{"formula": "PbSb2S2Te2", "sg": "#160", "xc": "rev-vdW-DF2", "density [g/cm^3]": 6.504, "mean nearest-neighbor separation [Å]": 2.909, "unit-cell edge length a [Å]": 4.217, "unit cell dimension c [Å]": 38.30, "⟨dNN⟩ (Pb site, 6-fold coordination) [Å]": 3.081}
{"formula": "Sc2NiO4", "sg": "#139", "xc": "r2SCAN", "density [g/cm^3]": 4.663, "mean nearest-neighbor separation [Å]": 1.893, "unit-cell edge length a [Å]": 3.727, "unit cell dimension c [Å]": 10.90, "average first-shell bond length around the Sc site [Å]": 1.915}
{"formula": "HgMgS2", "sg": "#115", "xc": "PBEsol", "density [g/cm^3]": 5.018, "mean nearest-neighbor separation [Å]": 2.472, "unit-cell edge length a [Å]": 4.113, "unit cell dimension c [Å]": 5.654, "⟨dNN⟩ (Mg site, 4-fold coordination) [Å]": 2.447}
{"formula": "TiHfMgBaO6", "sg": "#216", "xc": "PBEsol", "density [g/cm^3]": 6.322, "mean nearest-neighbor separation [Å]": 2.130, "unit-cell edge length a [Å]": 7.982, "⟨dNN⟩ (Mg site, 12-fold coordination) [Å]": 2.822}
{"formula": "GaPb", "sg": "C2/m", "xc": "PBEsol", "density [g/cm^3]": 9.546, "mean nearest-neighbor separation [Å]": 2.963, "unit-cell edge length a [Å]": 11.22, "length of lattice vector b [Å]": 3.418, "unit cell dimension c [Å]": 5.409, "angle β between the conventional lattice vectors a and c [°]": 111.7}
{"formula": "Se", "sg": "#221", "xc": "r2SCAN", "density [g/cm^3]": 5.899, "mean nearest-neighbor separation [Å]": 2.812, "unit-cell edge length a [Å]": 2.812, "⟨dNN⟩ (Se site, 6-fold coordination) [Å]": 2.812, "measured": "Se (P3121): density 4.809 g/cm³ (299 K)"}
{"formula": "Cs2ScTlCl6", "sg": "Fm-3m", "case": "-0.8% biaxial strain in the (001) plane", "xc": "PBEsol", "density [g/cm^3]": 3.751, "mean nearest-neighbor separation [Å]": 2.789, "minimum first-shell coordination distance d_min of Sc [Å]": 2.459, "d_max from Sc to its first coordination shell [Å]": 2.474, "ε⊥ (normal to the (001) plane) [%]": 0.254}
{"formula": "Au4NF", "sg": "#119", "xc": "r2SCAN", "density [g/cm^3]": 13.43, "mean nearest-neighbor separation [Å]": 2.179, "unit-cell edge length a [Å]": 7.100, "unit cell dimension c [Å]": 4.027, "⟨dNN⟩ (F site, 4-fold coordination) [Å]": 2.565}